| compound | symmetry | theory | volume [Å³/atom] |
|---|---|---|---|
| KMgSbCl6 | P312 | r²SCAN | 29.7 |